Calculations on HfZr3O8 in P-42m (+1% biaxial strain in the (001) plane) with DFT (LDA) yield a strain energy per atom of 1.537 meV atom⁻¹ and a mean biaxial stress (tension positive) of 2.585 GPa.
Calculations on In2Te3 in No. 12 with r²SCAN+D3(BJ)-ATM (remark: doubtful: it includes the strain energy of another functional's geometry) yield a total energy with respect to the R-3m structure of 59.58 meV atom⁻¹.
With PET-OMAD-S (machine-learned potential), we obtain for ZnCdPb6Se8 in No. 10 (+3% biaxial strain in (001), no Poisson relaxation) a strain energy per atom of 15.01 meV atom⁻¹ and a mean biaxial stress (tension positive) of 2.784 GPa.
With DFT-r2SCAN, we obtain for NbZr4HfN6 in No. 8 a V/N of 11.7 Å³ per atom.
Calculations on AlGa2NAs2 in No. 156 with DFT-PBEsol yield a bulk modulus of 83 GPa.
With DFT-r2SCAN, we obtain for AgAlSeS in I212121 a V/N of 22.8 Å³ per atom.
Calculations on AlCu2Ag in No. 44 (uniaxial [001] strain of -2.4%) with DFT-PBEsol (remark: doubtful) yield a strain energy per atom of 1.858 meV atom⁻¹.
Calculations on CoRh in No. 187 with DFT-r2SCAN (remark: doubtful: it includes the strain energy of another functional's geometry) yield a relative energy E_rel (reference: P63/mmc ordering) of 21.65 meV atom⁻¹.
With DFT (LDA), we obtain for Ti5CN4 in I4/m a V/N of 9.3 Å³ per atom.
With HSE06@PBE, we obtain for SnHfSi2O8 in No. 119 a calculated band gap Eg of 4.40 eV.
With rev-vdW-DF2, we obtain for ZrGeCl6 in No. 162 a calculated density of 2.768 g/cc, a mean nearest-neighbor separation of 2.510 Å, a lattice constant a of 6.222 Å, a unit-cell parameter c of 6.736 Å and an average distance from the Ge site to its 6 nearest neighbors of 2.690 Å.
With DFT-r2SCAN, we obtain for InHgPt in No. 156 (-2.4% (0001) biaxial strain) an electronic density of states near the Fermi level (within about 0.2 eV) of 0.377 states/eV per atom and a mean biaxial stress (tension positive) of -2.733 GPa.